DFT results

DFT-r2SCAN gives a neutral Zn vacancy (4-fold site) in ZnV2O4 (R3m) (28-atom cell, from the pure elements) a ΔEf of 1.85 eV.
DFT-PBEsol gives the neutral point defect As_Nb (site 5 of 5) in As2 Nb5 P4 Ta1 (P1) (48-atom supercell, elemental reference states) a ΔEf of 4.20 eV.
r2SCAN+D3(BJ)-ATM predicts that the neutral point defect V_Cu in Nb2CuC MAX phase (32-atom supercell, elemental reference states) has a ΔEf of 1.24 eV.
PET-OMAD-S (machine-learned potential) gives the neutral point defect Ar_i in Ca1 Ge2 Ir2 (I4/mmm) (25-atom supercell, elemental reference states) a ΔEf of 6.01 eV.
r2SCAN-L gives a neutral vanadium self-interstitial in F3 V1 (Pm-3m) (F-rich limit, 32-atom supercell) (remark: doubtful: it includes the strain energy of another functional's geometry) a ΔEf of 14.19 eV.
r2SCAN+SOC gives the neutral point defect C_i in C2 Ge2 Nb3 Ti1 (P3m1) (32-atom supercell, elemental reference states) (remark: doubtful: it includes the strain energy of another functional's geometry) a ΔEf of 1.15 eV.
DFT-HSE06 predicts that the neutral point defect H_i in ordered Mg0.25Cd0.5Zn0.25Se (Pm) (32-atom supercell, elemental reference states) has a ΔEf of 1.92 eV.
SevenNet-l3i5 (machine-learned potential) predicts that the neutral point defect Se_Pb (site 3 of 4) in ordered PbS0.75Se0.25 (Cmmm) (32-atom supercell, elemental reference states) has a ΔEf of 1.91 eV.
DFT-r2SCAN predicts that a neutral Hf vacancy in HfZnGa6 (P4/mmm) (32-atom cell, from the pure elements) has a ΔEf of 1.94 eV.
PET-MAD-S 1.6+D3(BJ) (machine-learned potential) gives the neutral point defect V_Se (site 4 of 7) in Cd1 Se7 Zn6 (R3m) (42-atom supercell, elemental reference states) a ΔEf of 3.93 eV.
PET-MAD-S 1.6 (machine-learned potential) gives the neutral point defect Mo_Ta in Mo4 Si3 Ta1 (C2/c) (32-atom supercell, elemental reference states) a ΔEf of -0.15 eV.
rMS-RPBEl predicts that a neutral Ga vacancy (site 3 of 3) in Ga5AlN5As (P3) (36-atom cell, from the pure elements) (remark: doubtful: the cell isn't fully relaxed) has a ΔEf of 5.96 eV.